According to r²SCAN+rVV10, Ni2SSe2Ta (space group P21/m, monoclinic) has a theoretical density of 7.28 g/cm³, an energy relative to competing phases of 44 meV per atom, a cohesive energy per atom of 5.06 eV atom⁻¹ and an electronic density of states at the Fermi level N(EF) of 0.61 per eV per atom.
At the r²SCANh level, La7InAl7ZrO24 (space group Cm) shows an atomic volume of 11.2 Å³ per atom.
According to r2SCAN, Ag3F8 (space group P21/c, monoclinic) (remark: the magnetic order is undecided) has a magnetization M of 0.00 μ_B/atom.
At the r2SCAN level, the (100) surface of Nd5Ir2 (space group C2/c) shows a WF of 2.63 eV.